crystal	system	functional	remark	result
amorphous HfO$_2$ with 6.7 OH/nm²	ZrCl4 adsorbed, 1.19 nm² cell	transition-state theory on r2SCAN+rVV10	not checked against measurements; includes a surface proton's move; one patch of a glass that a learned potential made	Arrhenius E$_{des}$ for intact molecular desorption at 250 °C 2.63 eV; log10 of the desorption prefactor of the molecularly adsorbed species in s⁻¹ at 250 °C 18.9; log10(k$_{des}$/s⁻¹) for molecular desorption at 150 °C -12.4; log10(k$_{des}$/s⁻¹) for molecular desorption at 250 °C -6.4; log10(k$_{des}$/s⁻¹) for molecular desorption at 350 °C -2.3; log10(k$_{des}$/s⁻¹) for molecular desorption at 450 °C 0.6
uncovered W(110) vs. NH$_2$/NH-terminated amorphous Si$_3$N$_4$ (4.3 and 4.3 per nm² respectively)	initial uptake of HfCl4 after the inhibitor trimethoxy(phenyl)silane (100 Pa; a layer with a one-molecule gap in each cell wherever it stays), precursor at 10 Pa	transition-state theory on optB88-vdW//r2SCAN+rVV10 (no better than guessing on published processes)	r2SCAN+rVV10 missed its lab check on sticking probabilities; first steps on ideal surfaces, not a film's selectivity; one patch of a glass that a learned potential made; the slab has a lower form; this approach missed its lab check on selectivity; uptake on Si3N4 may be too high; uptake on W(110) may be too high	log10(R_W(110)/R_Si$_3$N$_4$) for uptake at 150 °C 0.0; log10(R_W(110)/R_Si$_3$N$_4$) for uptake at 250 °C 0.0; log10(R_W(110)/R_Si$_3$N$_4$) for uptake at 350 °C 0.0
a free-standing (-111) film of 2 cation layers cut from monoclinic (P21/c) ZrO2	with 4 × (O replaced by 2 F) on each face per 44 Å² cell	r2SCAN+rVV10	not checked against measurements; it may have no barrier to the lower form; only metastable	mean bond length of F bound to 3 cations (inside the film) 2.34 Å; mean Bader charge of F bound to 3 cations (inside the film) -0.80 e
Ge(100)-(2×1), with one Cl on each dimer atom	etch step (*Ge)2(*GeCl)GeCl + HCl(g) → (*Ge)2GeCl2 + *GeHCl (HCl breaking the Ge-Ge dimer bond), 1.28 nm² cell	rev-vdW-DF2//r2SCAN+rVV10	r2SCAN+rVV10 missed its lab check on barriers	energy barrier from the adsorbed state 1.37 eV; transition state energy with respect to the separated reactants 1.23 eV; energy barrier for the back reaction 1.01 eV; effective activation energy E$_a$,eff (largest uphill climb from any state to a later one) 1.37 eV